{"formula": "V2AlC", "sg": "P63/mmc", "case": "Bi on V's site", "xc": "r²SCAN", "Bi magnetic moment [μB]": 0, "trace of the relaxation volume tensor [Å3]": 15.1, "d_min(Bi-Al) [Å]": 2.64, "d_min(Bi-C) [Å]": 2.65, "d_min(Bi-V) [Å]": 2.98}